At the SG4 level, Ti3WAl2 (P4/mmm) shows an average DOS within approximately ±0.4 eV of the Fermi level of 0.735 states/eV per atom.
According to r2SCAN, a neutral native Ta interstitial (Ta_i) in Ta2NbMoSe8 (Imm2) (24-atom cell) (remark: doubtful: the cells may differ in a second way, such as a distortion that only some of them made, so their differences needn't come from the stated change) has an average DOS within approximately ±0.4 eV of the Fermi level of 0.412 states/eV per atom.
According to r2SCAN, substitutional Ca on the vanadium site (Ca_V) in B2 VRu (Pm-3m) (12.5% Ca) has an average DOS within approximately ±0.4 eV of the Fermi level of 0.864 states/eV per atom, a spin polarization near the Fermi level of 55.47 %, a net spin magnetisation per cell of 4.691 Bohr magnetons and a largest on-site spin moment of 1.194 Bohr magnetons.
At the r2SCAN+D3(BJ) level, substitutional Sb on the Te site (Sb_Te) (site 3 of 8) in HfZr2PtTe8 (P3m1) (1 in 32) shows an average DOS within approximately ±0.4 eV of the Fermi level of 0.233 states/eV per atom.
At the r2SCAN+rVV10 level, GaAlNP (P-4m2) (remark: doubtful: the average over energy may be far from the value at the Fermi level itself, and can even change the other way) shows an average DOS within approximately ±0.4 eV of the Fermi level of 0.079 states/eV per atom.
According to r2SCAN+SOC, V substituting for Ta (site 1 of 4) in Ta15W (Pm-3m) (1 in 30) has an average DOS within approximately ±0.4 eV of the Fermi level of 1.249 states/eV per atom.
At the HSE06 level, substitutional Cr on the Nb site (Cr_Nb) in ZrNbMn4 (F-43m) (1 in 4) (remark: doubtful: the cell isn't fully relaxed) shows an average DOS within approximately ±0.4 eV of the Fermi level of 0.561 states/eV per atom, a spin polarization near the Fermi level of -19.66 %, a net spin magnetisation per cell of 49.6 Bohr magnetons and a largest on-site spin moment of 3.872 Bohr magnetons.
At the SOGGA level, a neutral vacancy on the Si sublattice (V_Si) in UOs2Si2 (C2/m) (30-atom cell) shows an average DOS within approximately ±0.4 eV of the Fermi level of 1.190 states/eV per atom, a spin polarization near the Fermi level of 3.50 %, a net spin magnetisation per cell of 1.007 Bohr magnetons and a largest on-site spin moment of 1.603 Bohr magnetons.
At the HSE06 level, substitutional Cd on the Ag site (Cd_Ag) (site 3 of 3) in AgCu (R-3m) (6.67% Cd) shows an average DOS within approximately ±0.4 eV of the Fermi level of 0.222 states/eV per atom.
At the HSE06 level, a neutral Ga-on-As antisite (next to 1 Ga and 5 In) in In4Ga3As2Sb5 (P1) (28-atom cell) shows an average DOS within approximately ±0.4 eV of the Fermi level of 0.432 states/eV per atom.
According to LDA, Ti4NiGaN2 (P-6m2) has an average DOS within approximately ±0.4 eV of the Fermi level of 0.640 states/eV per atom.
At the vdW-DF2 level, neutral Zn on the Ta site (Zn_Ta) in Ta2MoZn (P4/mmm) (32-atom cell) shows an average DOS within approximately ±0.4 eV of the Fermi level of 0.606 states/eV per atom.
According to rMS-RPBEl, RuPdSi4 (R-3m) has an average DOS within approximately ±0.4 eV of the Fermi level of 0.367 states/eV per atom.
At the r2SCAN-L level, a neutral Ir-on-Al antisite in Ir3InAl2 (P4/mmm) (24-atom cell) shows an average DOS within approximately ±0.4 eV of the Fermi level of 0.369 states/eV per atom.
According to r2SCAN+rVV10, CaF2-type nickel disilicide has an average DOS within approximately ±0.4 eV of the Fermi level of 0.281 states/eV per atom.
At the r2SCAN level, Si substituting for Ge (next to 4 Ni, 1 Pd and 4 Pt) in PdPtNi2Ge2 (P4mm) (1 in 8) shows an average DOS within approximately ±0.4 eV of the Fermi level of 0.229 states/eV per atom.
At the PBEsol level, substitutional Mn on the Co site (Mn_Co) in FeCoNi2B2 (Cm) (1 in 6) shows an average DOS within approximately ±0.4 eV of the Fermi level of 0.893 states/eV per atom, a spin polarization near the Fermi level of -36.31 %, a net spin magnetisation per cell of 18.57 Bohr magnetons and a largest on-site spin moment of 2.073 Bohr magnetons.
According to HSE06, Hf4N5 (I4/m) has an average DOS within approximately ±0.4 eV of the Fermi level of 0.154 states/eV per atom.
At the PBEsol level, substitutional Fe on the Rh site (Fe_Rh) in CrRh3 (Pm-3m) (1 in 24) (remark: doubtful) shows an average DOS within approximately ±0.4 eV of the Fermi level of 1.005 states/eV per atom and a spin polarization near the Fermi level of 32.75 %.
According to r2SCAN, neutral Zn on the Rh site (Zn_Rh) in Rh4CuZnGa2 (P4/mmm) (32-atom cell) has an average DOS within approximately ±0.4 eV of the Fermi level of 0.466 states/eV per atom.
At the PBEsol level, AgScInAl (Pmmm) shows an average DOS within approximately ±0.4 eV of the Fermi level of 0.523 states/eV per atom.
At the LDA level, substitutional Pd on the Ni site (Pd_Ni) in TiRh2Ni (P4/mmm) (1 in 8) shows an average DOS within approximately ±0.4 eV of the Fermi level of 0.910 states/eV per atom.
According to PBEsol, a neutral H interstitial in La2Pd3AlSi4 (P-4m2) (40-atom cell) has an average DOS within approximately ±0.4 eV of the Fermi level of 0.321 states/eV per atom.
At the PBEsol level, substitutional Bi on the Sn site (Bi_Sn) in UNi4Sn (F-43m) (1 in 4) shows an average DOS within approximately ±0.4 eV of the Fermi level of 1.471 states/eV per atom, a spin polarization near the Fermi level of 46.13 %, a net spin magnetisation per cell of 3.83 Bohr magnetons and a largest on-site spin moment of 1.105 Bohr magnetons.